Calculated properties

Compound	Space group	System	Functional	Remark	Result
CdMgPtSb	F-43m, no. 216	-	DFT (PBEsol)	-	near-Fermi-level density of states (DOS, window half-width ≈ 0.2 eV) 0.523 states/eV per atom; average vF 6.801 10⁵ m/s
Hf2Mn3Fe	R-3m, no. 166	+2% strain along [0001], no Poisson relaxation	DFT (PBEsol)	-	near-Fermi-level density of states (DOS, window half-width ≈ 0.2 eV) 0.950 states/eV per atom; spin polarization near EF 5.57 %; maximum site-projected spin moment 1.558 μB; E_strained − E_unstrained 5.622 meV per atom; axial stress under uniaxial loading (tensile positive) 6.482 GPa
NiB4	R-3m, no. 166	+2% biaxial strain in (0001), no Poisson relaxation	DFT-LDA	-	near-Fermi-level density of states (DOS, window half-width ≈ 0.2 eV) 0.180 states/eV per atom; E_strained − E_unstrained 9.307 meV per atom; average in-plane normal stress (+ tensile, − compressive) 10.32 GPa
InBiOTe	Cmme, no. 67	1.5 GPa	r2SCAN+D4	-	near-Fermi-level density of states (DOS, window half-width ≈ 0.2 eV) 0.408 states/eV per atom
Zr2W2C3	Imm2, no. 44	-	r2SCAN+D3(BJ)-ATM+SOC	-	near-Fermi-level density of states (DOS, window half-width ≈ 0.2 eV) 0.421 states/eV per atom
Zr3CuAl3Ge2	P-62m	-	HSE06 hybrid DFT	doubtful: the average over energy may be far from the value at the Fermi level itself, and can even change the other way	near-Fermi-level density of states (DOS, window half-width ≈ 0.2 eV) 0.210 states/eV per atom
PtCuAl4	R-3m, no. 166	-	DFT (PBEsol)	-	near-Fermi-level density of states (DOS, window half-width ≈ 0.2 eV) 0.345 states/eV per atom; directionally averaged bare plasma frequency 7.335 eV; intraband plasma frequency ωp (E ∥ ab) 7.528 eV; c-axis Drude plasma frequency 6.935 eV; mean ρ0 × λ over crystal directions 9.234 10⁻¹⁶ Ω m²; (ρλ)_ab 8.759 10⁻¹⁶ Ω m²
Hf3TaCN3	Pm-3m	on the lattice of Hf3ZrCN3	SOGGA	-	near-Fermi-level density of states (DOS, window half-width ≈ 0.2 eV) 0.303 states/eV per atom
Sb4GaP4As	Imm2, no. 44	-	r2SCAN+SOC	-	near-Fermi-level density of states (DOS, window half-width ≈ 0.2 eV) 0.311 states/eV per atom
Nb3IrNi2	P4/mmm, no. 123	-	r2SCAN meta-GGA	-	near-Fermi-level density of states (DOS, window half-width ≈ 0.2 eV) 0.892 states/eV per atom
MgSc2Sn	P4/mmm, no. 123	-	DFT-LDA	-	near-Fermi-level density of states (DOS, window half-width ≈ 0.2 eV) 1.038 states/eV per atom; average vF 2.648 10⁵ m/s
Sc3Zn2Ga	P-3m1	-	HSE06 hybrid DFT	-	near-Fermi-level density of states (DOS, window half-width ≈ 0.2 eV) 0.500 states/eV per atom
MoMn2Al	Fm-3m, no. 225	-	MS2	doubtful	near-Fermi-level density of states (DOS, window half-width ≈ 0.2 eV) 0.503 states/eV per atom; average vF 3.224 10⁵ m/s; spin polarization near EF 2.57 %; maximum site-projected spin moment 3.089 μB
NiAuPb2	P-3m1, no. 164	(10-10) plane strained biaxially by -1.2%	r2SCAN meta-GGA	-	near-Fermi-level density of states (DOS, window half-width ≈ 0.2 eV) 0.539 states/eV per atom; average vF 7.205 10⁵ m/s; E_strained − E_unstrained 2.515 meV per atom; average in-plane normal stress (+ tensile, − compressive) -1.485 GPa
PdCuZn	I4mm, no. 107	-	DFT (PBEsol)	-	near-Fermi-level density of states (DOS, window half-width ≈ 0.2 eV) 0.336 states/eV per atom; average vF 7.325 10⁵ m/s; G_VRH 43.26 GPa; modulus of elasticity (Hill average) 119.2 GPa; stiffness matrix element C11 183.0 GPa; stiffness matrix element C12 150.5 GPa
Zr3AuZn2	P4mm, no. 99	-	HSE06 hybrid DFT	-	near-Fermi-level density of states (DOS, window half-width ≈ 0.2 eV) 0.301 states/eV per atom
La3AuAl3Si2	P-62m, no. 189	-	r2SCAN meta-GGA	-	near-Fermi-level density of states (DOS, window half-width ≈ 0.2 eV) 0.460 states/eV per atom
TiTaHfAl5	P4/mmm, no. 123	-	r2SCAN meta-GGA	-	near-Fermi-level density of states (DOS, window half-width ≈ 0.2 eV) 0.385 states/eV per atom
NbInSn	Cmcm, no. 63	-	r2SCAN+SOC	-	near-Fermi-level density of states (DOS, window half-width ≈ 0.2 eV) 0.336 states/eV per atom
Nb5Ir	Cmmm, no. 65	-	r2SCAN meta-GGA	-	near-Fermi-level density of states (DOS, window half-width ≈ 0.2 eV) 0.699 states/eV per atom
Ta3W2Mo	P4/mmm	-	HSE06 hybrid DFT	-	near-Fermi-level density of states (DOS, window half-width ≈ 0.2 eV) 0.645 states/eV per atom
HfMoGe4	C2/m, no. 12	-	DFT-LDA	-	near-Fermi-level density of states (DOS, window half-width ≈ 0.2 eV) 0.298 states/eV per atom
Ta3VC2	Pm, no. 6	-	DFT-LDA	-	near-Fermi-level density of states (DOS, window half-width ≈ 0.2 eV) 0.346 states/eV per atom
NbPd2	Cmcm, no. 63	in the unit cell of NbNi2	vdW-DF-C09	-	near-Fermi-level density of states (DOS, window half-width ≈ 0.2 eV) 0.696 states/eV per atom